Calculated properties

Compound  Case  Functional  Remark  Result
α-cristobalite SiO2(101) with 4.9 single silanols per nm²  band of the Si-O stretch of OH bonded to Si (mixed with the bend of OH bonded to Si; motion of the slab's own bonds; one mode per cell) at the reacting site before the step O-H* + SiMe3Cl → O-SiMe2Cl* + CH4, 1.6 nm² cell  rev-vdW-DF2  -  average bond length for the stretching mode 1.645 Å
clean Si(001)-2×1  band of the Si-H stretch of SiH bonded to two Cl and Si (one mode per cell) at the reacting site after the step SiH2Cl2(g) → SiHCl2* + H* (at the two atoms of one dimer (bare Si and bare Si)), 2.4 nm² cell  r2SCAN+rVV10  the product may have lower forms  average bond length for the stretching mode 1.482 Å; Cartesian IFC between the bonded atoms in the bond direction 16.9 eV/Å²
β-Si3N4(0001) with 6.0 NH2 and 6.0 NH per nm²  band of the symmetric N-H stretch of weakly hydrogen-bonded NH2 bonded to Si (2 modes per cell) at the reacting site before the step N-H* + SiMe3Cl → N-SiMe2Cl* + CH4, 1.5 nm² cell  r2SCAN+rVV10  -  average bond length for the stretching mode 1.011 Å; Cartesian IFC between the bonded atoms in the bond direction 41.9 eV/Å²; d_HB(H···N) 2.24 Å
hydroxylated α-Al2O3(0001), with 15.3 bridging OH per nm²  band of the C-H stretch of CH bonded to two C (the lower in wavenumber of 2 such; 2 modes per cell) at the reacting site after the step O-H* + Hf(MeCp)2Me(OMe) → O-Hf(MeCp)2(OMe)* + CH4, 1.4 nm² cell  rev-vdW-DF2  the product may have lower forms  average bond length for the stretching mode 1.093 Å